Computed values

| crystal | space group | method | plasma energy of the free electrons [eV] |
|---|---|---|---|
| As₆Mg₄Rh₇ | Im3̄m | r2SCAN, from the optical spectrum | 2.57 |
| AuGeTe | Pmn2₁ | r2SCAN, from the optical spectrum | 3.69 |
| Mg₄Ni | I4/m | r2SCAN+rVV10, from the optical spectrum | 5.17 |
| Pt12Si5 | I4/m | r2SCAN, from the optical spectrum | 3.26 |
| RbAu4Zn4 | I4/m | r2SCAN, from the optical spectrum | 6.13 |
| β-BMo | Cmcm | r2SCAN, from the optical spectrum | 6.86 |
| Ta2Cr2C3 | C2/m | r2SCAN, from the optical spectrum | 2.46 |
| GeS₂Sc₄ | Cmcm | r2SCAN, from the optical spectrum | 2.41 |
| La2Pd15Au2 | R-3m | r2SCAN, from the optical spectrum | 2.94 |
| Ga₂MoTi₃ | P3̄m1 | r2SCAN, from the optical spectrum | 2.11 |
| CoGa₂Y | Cmmm | r2SCAN, from the optical spectrum | 2.03 |
| BCo₆Pa₂ | Fm3̄m | r2SCAN, from the optical spectrum | 2.99 |